* CoAl₂ (space group #123), cadmium dopant on an aluminum site, 1-in-16 replacement: DFT (r2SCAN) average DOS within approximately ±0.4 eV of the Fermi level 0.391 states/eV per atom
* Sc₂GaAlN₄(0 1 0) surface (space group #12), film 6.1 angstroms in thickness: DFT (LDA) electron affinity 2.87 eV
* CsTiTeSe (space group #9): hybrid DFT (HSE06) VRH shear modulus G 5.01 GPa, polycrystalline Young's modulus (Hill) 13.12 GPa, largest atomic spin magnetic moment 0.906 μ_B, energy of mixing ΔE_mix (reference states: CsTiTe₂ and CsTiSe₂, both in space group C2/c) 2.564 meV atom⁻¹, Poisson's ratio (Voigt–Reuss–Hill average) 0.311, isotropic aggregate VP 2.137 km s⁻¹
* ScTi₃Co₆Ni₂ (space group #160): DFT-PBEsol (remark: doubtful: the cell and its end members may not have kept one structure) energy of mixing ΔE_mix (reference states: ScTi₃Co₈ and ScTi₃Ni₈, both in space group R3m) 12.83 meV atom⁻¹
* In3AlN4 (space group Pmn21), neutral N vacancy (site 2 of 4), 32-atom cell, from the pure elements: r²SCAN+D4 defect formation energy 2.80 eV
* Zn3Se2Te (space group F222): Stillinger-Weber (force field) volume per atom 24.7 Å3/atom
* double perovskite barium indium tantalate, scandium dopant on a barium site, 1-in-8 replacement: DFT (r2SCAN) (remark: doubtful: it includes the strain energy of another functional's geometry) energy of substitution 2.85 eV
* Cu2Al2Se3Te (space group C2), Br substituting for Se (site 2 of 2), 1 in 12: DFT (r2SCAN) energy of substitution 1.96 eV
* TaFe2Pt (space group I-4m2), (100) surface, 5.6 Å film: hybrid DFT (HSE06) average DOS within approximately ±0.2 eV of the Fermi level 0.526 states/eV per atom, spin polarization near EF -23.49 %, largest atomic spin magnetic moment 3.294 μ_B
* AgCu₂Al₂In₂ (space group #38): HSE12s computed E_gap 0.00 eV
* HfMnIrRh (space group F-43m), neutral Hf-on-Rh antisite, 32-atom cell, from the pure elements: DFT (r2SCAN) defect formation energy 2.51 eV
* CuHg₂BS₄(1 0 0) surface (space group #82), film 13.6 angstroms in thickness: DFT-PBEsol computed smallest valence-to-conduction band gap at the same k-point 0.671 eV
* CaMo₂Ge₂C (space group #123), sulfur dopant on a carbon site, 1-in-4 replacement: hybrid DFT (HSE06) average DOS within approximately ±0.4 eV of the Fermi level 0.331 states/eV per atom
* RhPt₂Zn (space group #139), neutral platinum-on-zinc antisite, 32-atom host supercell, chemical potentials taken from the elemental phases: DFT-PBEsol defect formation energy 0.72 eV
* Cu₄Zn₄Al(1 1 0) surface (space group #139), film 11.0 angstroms in thickness: MS-PBEl work function φ 4.32 eV
* ordered Hf₀.₅Zr₀.₅S₂, neutral vacant sulfur site (next to 1 Hf and 2 Zr) in a sheet, calculated in a cell of 24 atoms: hybrid DFT (HSE06) work function φ 4.81 eV